When Sr$_7$Nb$_6$O$_{21}$ (space group No. 148) is calculated with DFT (r2SCAN) (remark: has imaginary modes; may be too low, without LO-TO splitting), the ω$_{max}$ is 834 1/cm.
We ran DFT (r2SCAN) on Sr$_2$GaTaO$_6$ (space group No. 12) (at 600 K) and found that its lattice thermal conductivity along the a axis within a single 100 nm grain is 2.4 W/(m·K), its κ$_L$ along b in a single 100 nm grain is 2.5 W/(m·K) and its intragranular κ$_{lat}$ along the c axis (grain size 100 nm) is 2.6 W/(m·K).